Calculated properties

Compound	Space group	Theory	Result
Sc3MgN	P2_1/m, no. 11	r²SCAN	average Bader charge of Sc 0.87 e; average Bader charge of Mg -0.39 e; average Bader charge of N -2.06 e
Sc6MgPd5	Immm, no. 71	r²SCAN	average Bader charge of Sc 1.52 e; average Bader charge of Mg 1.23 e; average Bader charge of Pd -2.08 e
ZrGaGe	Cmcm, no. 63	r²SCAN	average Bader charge of Zr 1.38 e; average Bader charge of Ga -0.39 e; average Bader charge of Ge -0.99 e
Cs2Rb3KBr6	C2/m, no. 12	r²SCAN+rVV10	average Bader charge of Cs 0.82 e; average Bader charge of Rb 0.84 e; average Bader charge of K 0.86 e; average Bader charge of Br -0.84 e
TiTa3In2C2	P3m1	r²SCAN	average Bader charge of Ti 1.48 e; average Bader charge of Ta 1.24 e; average Bader charge of In -0.56 e; average Bader charge of C -2.04 e
RbNaCdSe2	P3m1, no. 156	r²SCAN+rVV10	average Bader charge of Rb 0.79 e; average Bader charge of Na 0.82 e; average Bader charge of Cd 0.72 e; average Bader charge of Se -1.16 e
C8H6Br2Cl2CuN4	P2_1/c, no. 14	r²SCAN+rVV10	average Bader charge of Cu 0.96 e; average Bader charge of C 0.60 e; average Bader charge of N -1.28 e; average Bader charge of H 0.15 e; average Bader charge of Br -0.56 e; average Bader charge of Cl -0.20 e
Ca2Zn3Sn	Fmmm, no. 69	r²SCAN	average Bader charge of Ca 1.36 e; average Bader charge of Zn -0.53 e; average Bader charge of Sn -1.15 e
Zr3Co2AuAl3	P-62m, no. 189	r²SCAN	average Bader charge of Zr 1.45 e; average Bader charge of Co -1.78 e; average Bader charge of Au -3.04 e; average Bader charge of Al 0.75 e
CsEuTe3O8	P-1	r²SCAN	average Bader charge of Cs 0.90 e; average Bader charge of Eu 2.19 e; average Bader charge of Te 2.35 e; average Bader charge of O -1.26 e
Ba2Sr6RhPd	Fm-3m, no. 225	r²SCAN	average Bader charge of Ba 0.25 e; average Bader charge of Sr 0.93 e; average Bader charge of Rh -3.24 e; average Bader charge of Pd -2.60 e
La6As5Te	C2/m, no. 12	r²SCAN+rVV10	average Bader charge of La 1.65 e; average Bader charge of As -1.72 e; average Bader charge of Te -1.31 e
C9H13ClN2O2	P-1, no. 2	r²SCAN+rVV10	average Bader charge of C 0.16 e; average Bader charge of H 0.35 e; average Bader charge of O -1.25 e; average Bader charge of N -1.35 e; average Bader charge of Cl -0.76 e
ScRuP	Pnma, no. 62	r²SCAN	average Bader charge of Sc 1.57 e; average Bader charge of Ru -0.60 e; average Bader charge of P -0.97 e
LiSrScCl6	P-31c	r²SCAN+rVV10	average Bader charge of Li 0.91 e; average Bader charge of Sr 1.66 e; average Bader charge of Sc 2.03 e; average Bader charge of Cl -0.77 e
LaYFe2Si4	Pm	r²SCAN	average Bader charge of La 1.41 e; average Bader charge of Y 1.67 e; average Bader charge of Fe -0.43 e; average Bader charge of Si -0.56 e
LiBa4W2N7	P2/c	r²SCAN	average Bader charge of Li 0.88 e; average Bader charge of Ba 1.46 e; average Bader charge of W 2.30 e; average Bader charge of N -1.61 e
Ag3(PO4)2	P-1, no. 2	r²SCAN	average Bader charge of Ag 1.11 e; average Bader charge of P 3.85 e; average Bader charge of O -1.38 e
Hg6Cr2O9	P212121	r²SCAN+U	average Bader charge of Hg 0.65 e; average Bader charge of Cr 2.17 e; average Bader charge of O -0.92 e
Sc2V3Si4	P2_1/c, no. 14	r²SCAN	average Bader charge of Sc 1.48 e; average Bader charge of V 0.80 e; average Bader charge of Si -1.34 e
Ba2Pd4CuGa3	P-4m2, no. 115	r²SCAN	average Bader charge of Ba 1.27 e; average Bader charge of Pd -0.78 e; average Bader charge of Cu -0.05 e; average Bader charge of Ga 0.21 e
Ca2ZnGe	P21/m	r²SCAN	average Bader charge of Ca 1.35 e; average Bader charge of Zn -0.88 e; average Bader charge of Ge -1.82 e
Na2TlNpS4	P2/m, no. 10	r²SCAN	average Bader charge of Na 0.87 e; average Bader charge of Tl 0.64 e; average Bader charge of Np 2.02 e; average Bader charge of S -1.10 e
Pa6UN12	R-3, no. 148	r²SCAN	average Bader charge of Pa 2.62 e; average Bader charge of U 2.56 e; average Bader charge of N -1.53 e
LaNi5H7	P6_3mc, no. 186	r²SCAN	average Bader charge of La 1.74 e; average Bader charge of Ni 0.16 e; average Bader charge of H -0.36 e
KFeTiSe3	P2_1/m, no. 11	r²SCAN	average Bader charge of K 0.82 e; average Bader charge of Fe 0.73 e; average Bader charge of Ti 1.65 e; average Bader charge of Se -1.07 e
Na2LaCeSe4	P2/m	r²SCAN+rVV10	average Bader charge of Na 0.86 e; average Bader charge of La 1.84 e; average Bader charge of Ce 1.81 e; average Bader charge of Se -1.34 e
Cu3Ni3Se8	R-3m, no. 166	r²SCAN	average Bader charge of Cu 0.49 e; average Bader charge of Ni 0.56 e; average Bader charge of Se -0.39 e
MoNiP2	P6_3/mmc, no. 194	r²SCAN	average Bader charge of Mo 0.91 e; average Bader charge of Ni 0.20 e; average Bader charge of P -0.56 e
Cs2ThU3O12	R-3m, no. 166	r²SCAN	average Bader charge of Cs 0.93 e; average Bader charge of Th 2.82 e; average Bader charge of U 3.03 e; average Bader charge of O -1.15 e
LaNiCu	P-6m2, no. 187	r²SCAN	average Bader charge of La 1.43 e; average Bader charge of Ni -0.78 e; average Bader charge of Cu -0.65 e
Y3Cu3Ga	C2/m, no. 12	r²SCAN	average Bader charge of Y 1.55 e; average Bader charge of Cu -1.26 e; average Bader charge of Ga -0.88 e